Computed values

At the HSE06 level, the carbon-gallium pair (C<sub>As</sub>–Ga<sub>As</sub>) in GaAs (gallium arsenide) (in its lowest form at each charge) (remark: the spin is unsure) shows a transition level above valence band (0/-1) of 0.35 eV, a pressure coefficient of the transition level's height above the valence band (0/-1) of -9 meV/GPa and a pressure coefficient of the transition level's depth below the conduction band (0/-1) of 126 meV/GPa.

At the HISS level, Al on Ga's site next to Li on Ga's site in wurtzite GaN in P63mc (net spin 2 μB at charge 0 and 1 μB at charge -1) (remark: this method missed its lab check) shows a transition level above valence band (0/-1) of 1.00 eV and a transition level below conduction band (0/-1) of 3.06 eV.

At the DD-RSH-CAM level, a palladium interstitial defect (Pd<sub>i</sub>) in cubic cadmium sulfide in F-43m, #216 (remark: a lower state may be missing; less sure for a partly filled d or f shell; a charge may not be stable; this method missed its lab check) shows a transition level above valence band (+2/+1) of 0.19 eV and a transition level below conduction band (+2/+1) of 2.49 eV.

At the HSE06 level, P on Si's site next to interstitial N in 4H-SiC in P63mc (in its lowest form at each charge) (remark: the pair may not be bound; not checked against measurements) shows a transition level above valence band (+2/+1) of 0.13 eV, a pressure coefficient of the transition level's height above the valence band (+2/+1) of 3 meV/GPa and a pressure coefficient of the transition level's depth below the conduction band (+2/+1) of -1 meV/GPa.

At the r2SCAN level, an Rh atom inserted into amorphous AlN (mean over cells' lowest sites) (remark: not checked against measurements; a learned potential made the glass; charge or spin leaves the guest in some cells) shows a transition level above valence band (+2/+1) of 0.03 eV.

At the HSE06 level, tin substituting for tellurium (Sn<sub>Te</sub>) in rhombohedral Bi<sub>3</sub>SbTe<sub>6</sub> in R-3m, #166 (an ordered alloy, on the 6c site with 3 Bi neighbours at a mean 3.07 Å) (remark: spin-orbit coupling matters here, and is left out; this method missed its lab check) shows a transition level above valence band (0/-2) of 0.31 eV and a transition level below conduction band (0/-2) of 0.41 eV.

According to r2SCAN, a nickel interstitial defect (Ni<sub>i</sub>) in alpha-alumina (net spin 1 μB at charge +3 and 2 μB at charge +2) (remark: this method missed its lab check) has a transition level above valence band (+3/+2) of 0.20 eV and a transition level below conduction band (+3/+2) of 6.95 eV.

According to DD-r²SCAN, mercury substituting for germanium (Hg<sub>Ge</sub>) in rutile germanium dioxide in P4<sub>2</sub>/mnm, #136 (net spin 2 μB at charge 0 and 1 μB at charge -1) has a transition level above valence band (0/-1) of 2.20 eV and a transition level below conduction band (0/-1) of 2.80 eV.